1. MgSn2S3 (Immm), with the lattice vectors of MgPb2S3: AM05 computed lowest direct bandgap 0.838 eV
2. corundum-type indium sulphide, -3% biaxial strain parallel to (11-20): HSE06 computed lowest direct bandgap 1.812 eV, strain energy per atom 15.64 meV/atom, average in-plane stress (tensile positive) -3.875 GPa; vs experiment: unstrained In2S3 (β, I41/amd): smallest direct gap 2.03 eV (300 K, optical)
3. InGaPAs (P2221): r2SCAN computed lowest direct bandgap 0.789 eV
4. LiBaScP2 (I-4m2): MS2 computed lowest direct bandgap 1.301 eV
5. Ga2S2Te (I41md), ε_[100] = -3%, uniaxial: WC computed lowest direct bandgap 1.891 eV
6. BaLa2SnO6 (R3), ε_[0001] = -1.5%, uniaxial: HSE06 computed lowest direct bandgap 5.099 eV
7. ScB3N4 (P-4m2), on the lattice of AlB3N4: optB86b-vdW computed lowest direct bandgap 1.263 eV
8. h-magnesium monoxide, +1.5% biaxial strain parallel to (11-20), zero out-of-plane strain: TPSSh computed lowest direct bandgap 4.172 eV, strain energy per atom 4.393 meV/atom, average in-plane stress (tensile positive) 4.309 GPa; vs experiment: unstrained MgO (NaCl type, Fm-3m): band gap 8.0 eV
9. strontium hexafluorogermanate (Fm-3m), +2.4% biaxial strain parallel to (111): HSE06 computed lowest direct bandgap 8.596 eV, strain energy per atom 2.611 meV/atom, average in-plane stress (tensile positive) 0.947 GPa
10. K2CdZnP2 (P-6m2): HSE06 computed lowest direct bandgap 0.939 eV
11. HfSnO4 (P-421m): BLYP computed lowest direct bandgap 1.720 eV
12. MgZn3Se2Te2 (P3m1): evGW0@r²SCAN computed lowest direct bandgap 1.851 eV